{"compound": "SiH₂I₂* → SiH₂I* + I* step on a NiSi(111) slab with Ni/Si termination and 1.9 acac per nm² already adsorbed", "system": "1.54 nm² cell, acac: acetylacetonate", "method": "RPBE//rev-vdW-DF2", "remark": "not checked against measurements", "surface reaction energy ΔE, each adsorbate in its own cell [eV]": -1.02}
{"compound": "a-InZnO (In:Zn = 5:1)", "system": "O atom (neighbours In at 2.09 Å (which has 5 O), In at 2.11 Å (6 O), In at 2.17 Å (6 O), In at 2.40 Å (7 O); 3.95 Å from the defect) at interstitial H (charge -1; as H on metal; nearest metals In at 1.8 Å, In at 1.9 Å, Zn at 2.2 Å, Zn at 3.5 Å and In at 3.5 Å)", "method": "LAK on r2SCAN geometries", "remark": "such values missed their lab check; a learned potential made the glass; usually not the lowest form at this charge", "C_Q(¹⁷O) [MHz]": 3.20, "electric-field-gradient (EFG) asymmetry η": 0.47}
{"compound": "missing O atom near the interface of noncrystalline Al₂O₃ with the β-Ga₂O₃(2̄01) surface", "system": "1.0 Å into the amorphous Al2O3 from interface 2, total charge 0, reaction: the O vacancy + H2 → 2 H on its cations", "method": "r²SCAN", "remark": "one path at one site in one model; not checked against measurements", "E_IS − E(site⁰) − E(H₂, gas) [eV]": 0.42, "transition-state energy relative to the isolated neutral site and gas-phase H₂ [eV]": 1.34, "E_FS − E(site⁰) − E(H₂, gas) [eV]": -1.46}
{"compound": "a-InZnO (In:Zn = 1:5)", "system": "O atom (bonded to 1 In and 3 Zn at 1.98 to 2.10 Å), defect-free, melt-quenched sample 5", "method": "r²SCAN", "remark": "such values missed their lab check; a learned potential made the glass; the sign means little, as η is near 1", "C_Q(¹⁷O) [MHz]": 3.06, "electric-field-gradient (EFG) asymmetry η": 0.94}
{"compound": "Al(CH₃)I₂ adsorbate on Al/Cu-terminated θ-phase CuAl₂(101)", "method": "rev-vdW-DF2", "remark": "some starts fell apart, so it may be short-lived", "d_min(Al–Cu), adsorbate Al to surface Cu [Å]": 2.37, "minimum Al-Al bond length between adsorbate and surface [Å]": 3.10, "d_min(I–Al), adsorbate I to surface Al [Å]": 2.72, "Al–C bond distance in the adsorbate [Å]": 1.96, "C–H bond distance in the adsorbate [Å]": 1.10, "largest Al-I bond length inside the adsorbate [Å]": 2.83}
{"compound": "Ru-doped Σ5 (210)[001] symmetric tilt grain boundary in bcc W", "system": "1.11 at/nm² of solute", "method": "PBEsol", "remark": "the same calculation in r2SCAN missed its lab check", "ΔE_seg of the lowest-energy segregation site vs. the most stable bulk W site (negative = favourable) [eV]": -1.40}
{"compound": "gaseous CHF2Cl", "system": "name: chlorodifluoromethane", "method": "G0W0@ωB97X-D3(BJ)//ωB97X-D3(BJ)", "binding energy of the occupied level numbered 1 from the HOMO, degenerate sets counted once [eV]": 12.6, "binding energy of the occupied level numbered 2 from the HOMO, degenerate sets counted once [eV]": 12.7, "binding energy of the occupied level numbered 3 from the HOMO, degenerate sets counted once [eV]": 14.1, "binding energy of the occupied level numbered 4 from the HOMO, degenerate sets counted once [eV]": 15.8, "binding energy of the occupied level numbered 5 from the HOMO, degenerate sets counted once [eV]": 16.1, "binding energy of the occupied level numbered 6 from the HOMO, degenerate sets counted once [eV]": 16.5}
{"compound": "a single Fe adatom at a close-packed step of Ag(100)", "method": "transition-state theory on r2SCAN+rVV10", "remark": "this method missed its lab check on barriers; the adatom is metastable, as it's lower once it enters or rearranges the surface; the prefactor is assumed, and may be tenfold off", "step-down rate per path via exchange with a step-edge atom at 25 °C [s⁻¹]": 5.1e+07, "step-down rate per path via exchange with a step-edge atom at 100 °C [s⁻¹]": 4.8e+08, "step-down rate per path via exchange with a step-edge atom at 250 °C [s⁻¹]": 6.3e+09, "step-down rate per path via exchange with a step-edge atom at 400 °C [s⁻¹]": 2.6e+10}